Computed values

Nb8Rh (I4/mmm) / r²SCAN / calculated bandgap: 0.0 eV
C8H12O4 (P-1), at p = 6 GPa / TASK / calculated bandgap: 3.8 eV
Mn3CoFe6Ni6 (I4mm), +3% uniaxial strain along [001] / HSE / calculated bandgap: 0.0 eV
TiRu2Al5 (Cm) / HSE / calculated bandgap: 0.0 eV
CdAl4SbAs3Se (Pm), (100) biaxial strain, ε∥ = +2.25%, ε⊥ = 0 / HSE / calculated bandgap: 1.4 eV
C14H14Cl2N2OHg (P-1), keeping the C14H14Cl2N2OZn lattice / mTASK / calculated bandgap: 2.7 eV
Mg6MnAs2 (P-62m), +0.75% uniaxial strain parallel to [0001] / HSE / calculated bandgap: 0.0 eV
C12H14MnN4O14 (P-1) / r²SCAN+rVV10 / calculated bandgap: 0.2 eV
ZrPtSSe3 (Cm) / HSE06+D3 / calculated bandgap: 1.2 eV
MgBe3Se4 (P-43m), -3% (001) biaxial strain / B1WC / calculated bandgap: 3.3 eV
Li2SnGeSe4 (Cm) / SCAN+rVV10 / calculated bandgap: 1.6 eV
Ru3Ir2PdNi6 (Pmm2), on the lattice of Fe3Ir2PdNi6 / HSE / calculated bandgap: 0.0 eV
MgNiC2O6 (R-3) / BLYP / calculated bandgap: 1.7 eV
CoPd5Si3 (I-4m2) / HSE / calculated bandgap: 0.0 eV
Zn2LaSi2 (P4/mmm) / HSE / calculated bandgap: 0.0 eV
Ti4TaSi5 (P4/mmm), keeping the Ti4TaAl5 lattice / r²SCAN / calculated bandgap: 0.0 eV
Hf2Ti4NiSb (Pm), +0.8% (100) biaxial strain / HSE / calculated bandgap: 0.0 eV
C24H15AsF6O8S8 (P-1) / HISS+SOC / calculated bandgap: 0.2 eV
IrRh6In (P4/mmm) / r²SCAN+SOC / calculated bandgap: 0.0 eV
MnCu3Zn4 (P4/mmm) / WC / calculated bandgap: 0.0 eV
Li2RaGeSe4 (I-42m) / sX-LDA / calculated bandgap: 2.0 eV
V4Co5Bi5 (I-4) / LDA / calculated bandgap: 0.5 eV
ScCuO3 (R-3c) / r²SCAN / calculated bandgap: 0.0 eV
ZrTaSi (I4/mmm) / r²SCAN / calculated bandgap: 0.0 eV